{"formula": "Li₄O₅U", "sg": "I4/m, no. 87", "case": "(110)-oriented surface, 9.5 Å thin film", "xc": "TASK", "E_vac − E_CBM [eV]": 2.8}
{"formula": "CsZnInP2", "sg": "C2/m", "case": "(110) surface, 11.9 Å film", "xc": "r²SCAN", "E_vac − E_CBM [eV]": 2.2}
{"formula": "rock-salt strontium sulfide", "sg": "Fm3̄m, no. 225", "case": "(001)-oriented surface, 14.9 Å thin film", "xc": "AM05", "E_vac − E_CBM [eV]": 1.6}
{"formula": "GaLiSi", "sg": "F4̄3m, no. 216", "case": "(110)-oriented surface, 22.6 Å thin film", "xc": "HSE06", "E_vac − E_CBM [eV]": 4.1}
{"formula": "MoS₃SeW", "sg": "Pmc2₁, no. 26", "case": "free-standing 2D crystal, 1L", "xc": "optB88-vdW", "remark": "doubtful", "E_vac − E_CBM [eV]": 4.3}
{"formula": "Br₂Cl₄Cs₂Te", "sg": "I4/mmm, no. 139", "case": "(100)-oriented surface, 11.3 Å thin film", "xc": "HSEsol", "E_vac − E_CBM [eV]": 3.6}
{"formula": "CaF2", "sg": "Fm-3m", "case": "(311) surface, 9.8 Å film", "xc": "r2SCAN+rVV10", "E_vac − E_CBM [eV]": 1.2}
{"formula": "AsCuSSi", "sg": "R3m, no. 160", "case": "(112̄0)-oriented surface, 7.5 Å thin film", "xc": "LDA", "E_vac − E_CBM [eV]": 4.9}
{"formula": "thallium hexafluorogermanate (Tl₂GeF₆)", "sg": "Fm3̄m, no. 225", "case": "(110)-oriented surface, 12.0 Å thin film", "xc": "HSE06", "E_vac − E_CBM [eV]": 2.6}
{"formula": "orthorhombic CKNS", "case": "(010)-oriented surface, 9.9 Å thin film", "xc": "vdW-DF-C09", "E_vac − E_CBM [eV]": 1.6}
{"formula": "Ga₃SSeTe", "case": "Al_{Ga} (next to 1 Ga, 1 S and 2 Te) in a sheet, 16.7% Al doping", "xc": "r²SCAN", "remark": "doubtful", "E_vac − E_CBM [eV]": 3.6}
{"formula": "Na₂PdSe₂", "sg": "Cmc2₁, no. 36", "case": "(100)-oriented surface, 3.7 Å thin film", "xc": "HISS", "E_vac − E_CBM [eV]": 2.5}